Computed values

When SnV2BaO6 [P4/mmm, No. 123] is calculated with DFT-PBEsol, the magnetic moment per atom is 0.1 Bohr magnetons per atom.

When FeCuF4 [Pbcn, No. 60] is calculated with DFT (r2SCAN), the magnetic moment per atom is 0.0 Bohr magnetons per atom.

When TaWMo2Co12 [P-6m2] (+2% biaxial strain in the (0001) plane) is calculated with optPBE-vdW, the magnetic moment per atom is 0.2 Bohr magnetons per atom.

We ran DFT-PBEsol on Ni12PdFe3 [P4/mmm, No. 123] (+1.5% shear strain between [001] and [110]) and found that its magnetic moment per atom is 1.0 Bohr magnetons per atom.

We ran DFT (LDA) on CoPd2 [Cmcm] (spins 90° spiral) and found that its magnetic moment per atom is 0.0 Bohr magnetons per atom.

We ran DFT (r2SCAN) on Mn2LaSiN [Cmcm, No. 63] (+0.75% uniaxial strain along [100]) and found that its magnetic moment per atom is 0.0 Bohr magnetons per atom.

When Co4NiGe2 [R-3m, No. 166] (-1.5% biaxial strain in the (0001) plane) is calculated with BEEF-vdW, the magnetic moment per atom is 0.3 Bohr magnetons per atom.

We ran DFT (r2SCAN) on TiCu2Pt [P4/mmm] and found that its magnetic moment per atom is 0.3 Bohr magnetons per atom.

We ran DFT (r2SCAN) on IrMnMoGe [F-43m, No. 216] (remark: doubtful) and found that its magnetic moment per atom is 0.5 Bohr magnetons per atom.

We ran PBEsol+SOC on CrUBa2O6 [P4/mmm, No. 123] (P4/mmm order with 33% unlike pairs) and found that its magnetic moment per atom is 0.4 Bohr magnetons per atom.

When NiPdCo6 [Pmm2, No. 25] is calculated with DFT (LDA), the magnetic moment per atom is 1.3 Bohr magnetons per atom.

When NiLa2O4 [I4/mmm, No. 139] (+1.5% uniaxial strain along [001]) is calculated with hybrid DFT (HSE06) (remark: not the ground state), the magnetic moment per atom is 0.3 Bohr magnetons per atom.

We ran LDA (VWN) on Ga4Mn [Im-3m, No. 229] (remark: not the ground state) and found that its magnetic moment per atom is 0.1 Bohr magnetons per atom.

We ran DFT-PBEsol on InRh2Pu2 [P4/mbm, No. 127] and found that its magnetic moment per atom is 2.0 Bohr magnetons per atom.

We ran DFT (LDA) on Sr2CoSbO6 [I4/m] (on the lattice of Sr2CoBiO6) and found that its magnetic moment per atom is 0.3 Bohr magnetons per atom.

When Mn6Zn7 [R-3m] is calculated with DFT (r2SCAN) (remark: not the ground state; doubtful: two programs disagree under PBEsol), the magnetic moment per atom is 1.8 Bohr magnetons per atom.